r²SCAN run on monoclinic RhPt2Ge4 [#12] finished: ⟨ε2^inter⟩ (800–2500 nm) = 30
r²SCAN run on tetragonal Pt9Zn2Sb [#123] finished: ⟨ε2^inter⟩ (800–2500 nm) = 34
r²SCAN run on hexagonal HfZrAu2Ga2 [#187] finished: ⟨ε2^inter⟩ (800–2500 nm) = 17
r²SCAN run on monoclinic Y4GaPS2 [#10] finished: ⟨ε2^inter⟩ (800–2500 nm) = 20
r²SCAN run on hexagonal Zr9Mo4Ir [#194] finished: ⟨ε2^inter⟩ (800–2500 nm) = 61
r²SCAN run on orthorhombic MgPd5Pt6 [#71] finished: ⟨ε2^inter⟩ (800–2500 nm) = 63
r²SCAN run on tetragonal SrAg2Au4 [#139] finished: ⟨ε2^inter⟩ (800–2500 nm) = 25
r²SCAN run on orthorhombic Zr2ZnAl [#65] finished: ⟨ε2^inter⟩ (800–2500 nm) = 35